DFT results

Crystal; Space group; System; Functional; Result
LiAlGe2As4; I-4; -; r2SCAN+rVV10 with independent particles and HSE06's gap, at long wavelengths; "long-wave birefringence by independent particles 0.051; long-wave refractive index by independent particles 3.23"
LiBO2; I-42d; gap: HSE06, wavelength: 589, thickness: 500; an independent-particle absorption spectrum (r2SCAN, shifted to HSE06's gap); "computed height of the onset of absorption above the band gap 1.09 eV; refractive index at 589 nm 1.66; birefringence at 589 nm 0.010"
triclinic Zn2Li3NaCl8; No. 1; -; r²SCAN; electronic permittivity 2.52
orthorhombic CuY2; No. 62; -; r²SCAN; computed band gap 0.0 eV
half-Heusler LiMgSb; F-43m; -; HSE06; computed band gap 1.4 eV
tetragonal Re2AgKO8; No. 82; -; r2SCAN+rVV10; "density 6.07 g/cm³; energy above competing phases 13 meV/atom; cohesive energy 5.30 eV/atom"
tetragonal MgLiSBr; No. 129; -; r²SCAN; volume 19 Å³/atom
tetragonal Hf3Ge2; No. 127; element: Ge; PBEsol, harmonic; root-mean-square displacement of Ge along one axis at 298 K by PBEsol 0.064 Å